Task: estimate the GGA-PBEsol result for Ga3N2P (P3m1) (-3% equibiaxial strain in (0001)).
Answer: unit-cell parameter a 3.285 Å, lattice parameter c 17.15 Å, density 5.558 g/cc, average distance from each atom to its closest neighbor 2.022 Å, shortest bond length from N to its first coordination sphere 1.939 Å and longest N–neighbour distance in the first coordination sphere 1.991 Å

Q: What does GGA-PBE give for FePtNi (I4mm) (remark: doubtful)?
A: The DOS near E_F (about ±0.2 eV) is 0.659 states/eV per atom and the degree of spin polarisation around E_F is -52.58 %.

Task: estimate the GGA-PBE result for AlGaInSb3 (Cm) (starting from monoclinic Cm structure 2) (remark: doubtful: it includes the strain energy of another functional's geometry).
Answer: energy relative to the Cm phase (form 1) -5.36 meV/atom

Task: estimate the GGA-PBEsol result for VTaS5 (Pm).
Answer: mean first-shell distance at the S site 2.379 Å

Q: What does MS2 give for Ga5AlN4P2 (Cm) (-1% biaxial strain in the (001) plane)?
A: The strain energy is 2.504 meV/atom and the average in-plane stress (σ_xx + σ_yy)/2 (tensile > 0) is -2.860 GPa.

Task: estimate the r²SCAN result for L12 scandium trialuminide (at a pressure of 8 GPa).
Answer: V/N 15.9 Å³ per atom

Task: estimate the PET-MAD-S 1.6 (machine-learned potential) result for AlGaNP (Cm) (-3% equibiaxial strain in (010)).
Answer: strain energy 20.72 meV/atom and average in-plane stress (σ_xx + σ_yy)/2 (tensile > 0) -7.440 GPa

Task: estimate the GGA-PBE result for CrLaBC (P41).
Answer: highest spin moment of any atom 2.100 Bohr magnetons